monoclinic ordered GeS₀.₂₅Se₀.₅Te₀.₂₅ (Pm, #6), two-dimensional (2D) nanosheet, 2-layer / HSE (remark: doubtful) / ionization potential 4.88 eV
monoclinic Li₂TaO₃ (010) surface (C2/m, #12), 4.4 Å slab / GGA-PBEsol / ionization potential 4.66 eV
Cs2Cd2SPo2 (C2/m), (010) surface, 4.7 Å film / HISS / ionization potential 5.22 eV
ThNF (R-3m), (10-10) surface, 3.4 Å film / r²SCAN+SOC / ionization potential 4.81 eV
LiO (Pnma), (110) surface, 7.9 Å film / DFT-LDA / ionization potential 4.77 eV
orthorhombic NaCa₃Bi₂H (010) surface (Immm, #71), 9.4 Å slab / HISS+SOC / ionization potential 2.87 eV
cubic Sr₂OsH₆ (110) surface (Fm3̄m, #225), 10.7 Å slab / GGA-PBEsol / ionization potential 3.79 eV
cubic Mg₂RuH₆ (111) surface (Fm3̄m, #225), 7.6 Å slab / HSE12 / ionization potential 6.38 eV
Ca2CrN3 (P-1), (100) surface, 9.4 Å film / HSE / ionization potential 3.23 eV
InGaS2 (P63mc), sheet, 2 layers / r²SCAN+D3(BJ) (remark: doubtful) / ionization potential 6.63 eV
rhombohedral KInSbH (112̄0) surface (R3m, #160), 13.6 Å slab / r²SCAN / ionization potential 4.10 eV
triclinic BaI₄ (100) surface (P1̄, #2), 23.0 Å slab / HISS / ionization potential 6.80 eV
tetragonal Cu₂AlBS₄ (100) surface (I4̄, #82), 5.1 Å slab / GGA-PBEsol (remark: doubtful: the cells may differ in a second way, such as a distortion that only some of them made, so their differences needn't come from the stated change) / ionization potential 5.33 eV
tetragonal Sr₂MnO₃F (100) surface (P4/nmm, #129), 7.6 Å slab / optB88-vdW (remark: not the ground state) / ionization potential 3.49 eV
monoclinic ordered In₀.₅Ga₀.₅P₀.₅Sb₀.₅ (010) surface (Cm, #8), 6.3 Å slab / HSE / ionization potential 5.31 eV
monoclinic Cs₂NH₅ (010) surface (Cm, #8), 4.4 Å slab / GGA-PBEsol / ionization potential 3.17 eV